Al2B3As3Sb2 (Imm2), (010) surface, 7.5 Å film | r2SCAN meta-GGA (remark: doubtful: the cells may differ in a second way, such as a distortion that only some of them made, so their differences needn't come from the stated change) | surface energy σ 0.84 J m⁻²
GaAlB2As4 (Amm2), silicon incorporated on the aluminum sublattice, substitution level 1/4 | HSE06 hybrid DFT (remark: doubtful: it includes the strain energy of another functional's geometry) | energy of substitution 1.83 eV
(10-10) Zr2CuZn6 surface (P-3m1), film thickness 9.3 Å | BEEF-vdW | vacuum work function 3.98 eV
SnGeSe3 (P2_1/c) | r2SCAN+rVV10 | directional harmonic mean hole mass ⟨1/mh*⟩⁻¹ 0.836 mₑ
Sc4Pt3Ag (R-3m), tantalum incorporated on the scandium sublattice (8-fold site), substitution level 1/16 | HSE06 hybrid DFT | energy of substitution 1.87 eV
RhAgAuZn3 (I4/mmm) | PET-OMAD-S (machine-learned potential) | E_f -0.28 eV atom⁻¹
Li2InAlSe4 (I-42m), neutral indium vacancy, 40-atom cell, μi = μi(pure element) | DFT (PBEsol) | formation energy 4.26 eV
(110) CdSbO2Cl surface (P2_1/m), film thickness 6.6 Å | r2SCAN meta-GGA | electron affinity (EA) 3.57 eV